When MgNb2S4(100) surface in Pnnm (film 14.3 angstroms in thickness) is calculated with r²SCAN, the specific surface energy is 1.60 J/m2. We ran LDA on yttrium(III) selenide(001) surface in Fddd (film 18.1 angstroms in thickness) (remark: doubtful: it includes the strain energy of another functional's geometry) and found that its specific surface energy is 0.60 J/m2. We ran HSE on Ti6ZnTe2(10-10) surface in P-62m (film 6.1 angstroms in thickness) (remark: doubtful: it includes the strain energy of another functional's geometry) and found that its specific surface energy is 1.42 J/m2. We ran BEEF-vdW on cobalt monogermanide(100) surface in Pnma (film 8.0 angstroms in thickness) (remark: doubtful: it includes the strain energy of another functional's geometry) and found that its specific surface energy is 2.01 J/m2. We ran SG4 on the (100) surface of alpha-YSF in P4/nmm (20.5 Å film) (remark: doubtful: it includes the strain energy of another functional's geometry) and found that its specific surface energy is 0.80 J/m2. We ran SevenNet-l3i5 (machine-learned potential) on the (010) surface of Cs2SiH2F4 in C2/m (5.9 Å film) and found that its specific surface energy is 0.25 J/m2. We ran r²SCAN on Cs2K2CdP2(11-20) surface in R-3m (film 5.8 angstroms in thickness) and found that its specific surface energy is 0.22 J/m2. We ran mBEEF on MoCr(311) surface in Fd-3m (film 3.6 angstroms in thickness) (remark: doubtful: it includes the strain energy of another functional's geometry) and found that its specific surface energy is 3.04 J/m2. We ran r²SCAN on the (100) surface of Pd4AuSn in C2/m (4.2 Å film) and found that its specific surface energy is 1.54 J/m2. We ran HSE on Ta2InSe2S2(100) surface in Imm2 (film 6.8 angstroms in thickness) (remark: doubtful: it includes the strain energy of another functional's geometry) and found that its specific surface energy is 0.88 J/m2. We ran PET-OMat-S (machine-learned potential) on ordered Mg0.5Zn0.5HfPt2(10-10) surface in R-3m (film 5.2 angstroms in thickness) and found that its specific surface energy is 1.26 J/m2. We ran HISS on CaZnGe(10-10) surface in P-62m (film 6.0 angstroms in thickness) (remark: doubtful: it includes the strain energy of another functional's geometry) and found that its specific surface energy is 1.22 J/m2. We ran vdW-DF2 on A-type plutonium sesquioxide(10-11) surface (film 8.5 angstroms in thickness) (remark: doubtful: it includes the strain energy of another functional's geometry) and found that its specific surface energy is 0.87 J/m2. We ran HSE12 on Sr2SbBr(11-20) surface in R-3m (film 11.9 angstroms in thickness) (remark: doubtful: it includes the strain energy of another functional's geometry) and found that its specific surface energy is 0.58 J/m2. When the (010) surface of Pb5S2SeTe2 in Imm2 (6.2 Å film) is calculated with SevenNet-0 (machine-learned potential), the specific surface energy is 0.08 J/m2. When the (11-20) surface of Hf4AuGaN2 in P-6m2 (8.0 Å film) is calculated with vdW-DF2 (remark: doubtful: it includes the strain energy of another functional's geometry), the specific surface energy is 1.55 J/m2.